DFT results

The reaction O-AlMe(OiPr)* + NH2 → O-Al(OiPr)(CH2)* + NH3 (hydrogen abstraction by a radical; following O-H* + AlMe2(OiPr) → O-AlMe(OiPr)* + CH4; the grafted Al is bonded to one O and one OH of the surface) on α-cristobalite SiO$_2$(101) with a single-silanol surface concentration of 4.9 × 10¹⁴ cm⁻² (periodic cell with a 1.63 nm² cross section) was studied in HSE06-D3(BJ)//r2SCAN+rVV10 (remark: not checked against measurements; a higher saddle may lie on the way; a lower path may exist; depends by tenths of an eV on whether the radical is hydrogen-bonded; depends on whether the radical takes a hydrogen bond), where its activation energy from the adsorbed state equals 0.95 eV.